Mg3SSe2 [Immm] | r2SCAN meta-GGA | enthalpy of formation: -1.52 eV per atom
Zn6SSe2Te3 [Pm] | r2SCAN meta-GGA | enthalpy of formation: -0.70 eV per atom
Ti2Pt2GeSi [R3m] | PET-OMAD-S (machine-learned potential) | enthalpy of formation: -0.94 eV per atom
Au2InGaS4 [I-4] | r2SCAN meta-GGA | enthalpy of formation: -0.44 eV per atom
YCd2AsO6 [R3] | HSE06 hybrid DFT | enthalpy of formation: -1.82 eV per atom
RaCaSe2 [R-3m] | PET-MAD-S 1.6 (machine-learned potential) | enthalpy of formation: -2.19 eV per atom
RbCsSc2S4 [P-6m2] | r2SCAN meta-GGA | enthalpy of formation: -2.01 eV per atom
Si4Ge3Sn [R3m] | rev-vdW-DF2 | enthalpy of formation: 0.09 eV per atom
TaRu5 [Cmmm] | r2SCAN+rVV10 | enthalpy of formation: -0.10 eV per atom
BaAu3Si [I4mm] | PET-MAD-S 1.6 (machine-learned potential) | enthalpy of formation: -0.60 eV per atom
Y2ZnAl3 [P3m1] | r2SCAN+SOC | enthalpy of formation: -0.55 eV per atom
Hf4AsC2S [P-6m2] | HSE06 hybrid DFT | enthalpy of formation: -1.29 eV per atom
Cs2ZnCl2Br2 [I4/mmm] | WC | enthalpy of formation: -1.75 eV per atom
HfMo2Si2C5 [R3m] | r2SCAN+SOC | enthalpy of formation: 0.15 eV per atom
Mn5Hg3S8 [P3m1] | PET-OMat-S (machine-learned potential) (remark: not the ground state) | enthalpy of formation: -0.38 eV per atom
NiCu3Mg2 [P-3m1] | GGA-PBEsol | enthalpy of formation: 0.17 eV per atom
Ga2BiSbS8 [Cmmm] | r2SCAN meta-GGA | enthalpy of formation: -0.15 eV per atom
CdPb3TeSSe2 [Amm2] | DFT-LDA (remark: doubtful: it includes the strain energy of another functional's geometry) | enthalpy of formation: -0.42 eV per atom
La2InSi [P4/mmm] | GGA-PBEsol | enthalpy of formation: -0.56 eV per atom
Nb5Zn [P-62m] | r2SCAN+SOC | enthalpy of formation: 0.21 eV per atom
HgHCl [P1] | DFT-LDA (remark: doubtful: it includes the strain energy of another functional's geometry) | enthalpy of formation: -0.39 eV per atom
Ru2Ni [I4/mmm] | optB86b-vdW | enthalpy of formation: 0.13 eV per atom
Pt2NiAl3 [R3m] | HSE06 hybrid DFT | enthalpy of formation: -0.72 eV per atom
TaRhRu [P63/mmc] | r2SCAN meta-GGA | enthalpy of formation: -0.38 eV per atom